Calculated properties

Crystal, Case, Functional, Remark, ⁵¹V quadrupolar coupling constant [MHz]
4H-SiC, "complex formed by boron on the silicon site and vanadium on the silicon site, 4H polytype, charge -1, spin 1/2, on the hexagonal site of Si and the quasi-cubic site of Si, about C1 symmetry, nucleus: V with 4 C at 1.95 to 2.02 Å, part of the defect and with the most spin", DD-PBE0 on HSE06 geometries, "not checked against measurements; the sign means little, as η is near 1", -6.00